DFT results

At the transition-state theory on HSE06-D3(BJ)//r²SCAN+rVV10 level, the reaction Cl* + H* → HCl(g) (recombinative desorption) at the two atoms of one dimer (Ge-Cl and Ge-H) on Cl-terminated Ge(001)-(2×1) except at the reaction site (2.56 nm² cell) (remark: r2SCAN+rVV10 missed its lab check on barriers; the products lie above the transition state) shows a log k (base 10, s⁻¹), 300 °C of -0.5, a log k (base 10, s⁻¹), 400 °C of 1.5 and a log k (base 10, s⁻¹), 500 °C of 3.0.

According to r²SCAN+rVV10, Zr-doped wurtzite Zn0.67Mg0.33O with Zr on 2.08% of cation sites and charge-compensating vacancies on 2.08% of cation sites (stress-free, one quasi-random Zn30Mg16ZrO48 cell) has a mean basal-plane Born effective charge of Zn (⊥ c) of 2.01 e, a mean transverse (Born) effective charge Z*T of Zn for displacement and polarization along c of 2.05 e, a mean basal-plane Born effective charge of Mg (⊥ c) of 1.89 e, a mean transverse (Born) effective charge Z*T of Mg for displacement and polarization along c of 2.01 e, a mean basal-plane Born effective charge of Zr (⊥ c) of 4.03 e and a mean transverse (Born) effective charge Z*T of Zr for displacement and polarization along c of 4.76 e.

At the r²SCAN+rVV10 level, Zn/Ta co-substituted AlN in the layered hexagonal phase, kept flat, with cation-site fractions of 33.3% and 16.7%, respectively (stress-free, one quasi-random Al24Zn16Ta8N48 cell) shows an effective coordination number of aluminum of 4.3, a mean Al bond length of 1.943 Å, an effective coordination number of tantalum of 4.5, a mean Ta bond length of 2.003 Å, an effective coordination number of zinc of 4.2 and a mean Zn bond length of 2.057 Å.

According to r²SCAN on r²SCAN+rVV10 geometries, an O atom (in CO; bonded to C) of reacted CO (inserted into a surface Si-Si bond) on (OH + H)/Si(100)-(2×1) (one pair per dimer, all OH on one side of the row) (coverage 0.85 per nm²) (remark: other products may be lower; less sure, as electrons probably drifted into a level that the hole pulls down) has a Q_Bader of O (final state, incl. core-hole charge) of -0.69 e and a ΔN_Bader of the adsorbate (core-hole state minus ground state, overestimates charge transfer) of 0.75.

At the ωB97M-V//r²SCAN+rVV10 level, the reaction Mg(C5H5)2(g) + H* → MgC5H5* + C5H6(g) (exchange with a surface group; the molecule's C atom bonds to the surface group's H atom, and the rest of the molecule stays on the surface) at a surface N atom on H-terminated GaN(000-1) (H on three top atoms in four, 1.05 nm² cell) (remark: not checked against measurements; a lower path may exist) shows an energy barrier measured from an intermediate of 1.64 eV, an ETS relative to separated reactants of 0.49 eV and an Eb,rev from an intermediate state of 0.59 eV.

At the r²SCAN+rVV10 level, one CO molecule in ordinary-density a-SiO2 constructed with a bond-switching algorithm (at one cell's lowest site, centred 2.78 Å from the nearest atom of the undisturbed glass, closest contact C to O 2.89 Å, at rest) (remark: the glass is a bond-switching model) shows a net Bader charge on the molecule of -0.01 e, a molecular bond distance d_mol of 1.136 Å, a Δr_max of the host atoms of 0.10 Å and a strain energy stored in the glass of 0.02 eV.

At the r2SCAN meta-GGA level, the F_Mo–O_i pair (with F off-center) in cubic Mo in Im-3m (108-site supercell, 2.43 Å apart, sharing no host neighbours, F beside 5 Mo, O beside 5 Mo) shows a nearest O–Mo separation of 2.03 Å.

At the rev-vdW-DF2 level, the elementary step Mo(PF3)4* → Mo(PF3)3* + PF3* over the Si termination of hexagonal MoSi2(10-11) (remark: this method missed its lab check) shows an activation barrier relative to the adsorbed reactant of 0.55 eV.